DFT results

optB88-vdW run on AgCu2Sn in P21/m, Fe substituting for Cu (next to 2 Ag, 6 Cu and 4 Sn), 12.5% Fe finished: density of states within about 0.4 eV of the Fermi level = 0.390 states/eV per atom, spin polarisation near the Fermi level = -28.77 %, net spin moment of the cell = 2.238 μB, largest spin moment on one atom = 2.077 μB
WC run on CrFe₂ intermetallic, thin (101̄0)-oriented layer, ~10 Å slab cut parallel to {211} of the cubic parent structure, with Ru occupying the outermost Fe sites (remark: doubtful) finished: density of states within about 0.2 eV of the Fermi level = 1.073 states/eV per atom, spin polarisation near the Fermi level = -6.55 %, largest spin moment on one atom = 1.986 μB
DFT-PBEsol run on Mg₄SnGeSi₂N₈ in P1, No. 1, Ga_Si (site 1 of 2), site fraction 1/4 finished: net spin moment of the cell = 0.944 μB, largest spin moment on one atom = 0.139 μB
PBE+D3(BJ) run on HgMgSeTe in R3m, (11-20) surface, 6.7 Å film finished: electron affinity = 3.56 eV